Simulation summary

r2SCAN+rVV10 with HSE06 band edges run on ZnCdTe2 (space group #160), cadmium interstitial (Cd_i), in the growth that favours it most (remark: further charges may be stable) finished: formation energy with Fermi level at valence band top (charge +2) = -0.11 eV, formation energy with Fermi level at valence band top (charge +1) = 1.19 eV, formation energy with Fermi level at valence band top (charge 0) = 2.51 eV
RPA+ on r2SCAN's orbitals run on ZnO, interstitial gold diffusion, q=+1 (remark: this method missed its lab check) finished: migration barrier (in all three dimensions) = 1.09 eV